Calculated properties

r²SCAN gives a Ga atom (neighbours O at 1.80, 1.82 and 1.84 Å; H at 1.63 Å; nearest metal Zn at 2.93 Å; 1.58 Å from the defect) at an O vacancy holding one H (charge -1; as H on metal; the missing O was bonded to 1 In and 2 Ga; nearest metals Ga at 1.6 Å, In at 2.1 Å, Ga at 2.5 Å, Zn at 3.4 Å and In at 3.5 Å) in low-density a-InGaZnO₄ (ρ = 5.53 g/cm³) (remark: such values missed their lab check; a learned potential made the glass; metals trap two of the electrons, and in HSE06 such forms are almost never as stable as charge +1; includes a lasting rearrangement of the glass) a C_Q (e²qQ/h) of ⁷¹Ga of -15.6 MHz and an EFG tensor asymmetry of 0.84.